{"compound": "Ga1 N1", "system": "Cd incorporated on the Ga sublattice (CdGa), charge state -1", "method": "PBEsol", "d_Cd–N (3 nearest N) [Å]": 2.16, "Cd–N bond-stretching stiffness for each of the 3 N atoms closest to Cd [eV/Å²]": 7.5, "distance between Cd and its 4th closest N neighbour [Å]": 2.17, "Cd–N stretching force constant for the 4th nearest N atom [eV/Å²]": 7.0}
{"compound": "Al1 N1", "system": "Cd incorporated on the Al sublattice (CdAl), charge state -1", "method": "PBEsol", "remark": "from a small supercell, whose images affect the defect strongly", "d_Cd–N (3 nearest N) [Å]": 2.15, "Cd–N bond-stretching stiffness for each of the 3 N atoms closest to Cd [eV/Å²]": 8.1, "distance between Cd and its 4th closest N neighbour [Å]": 2.18, "Cd–N stretching force constant for the 4th nearest N atom [eV/Å²]": 6.6}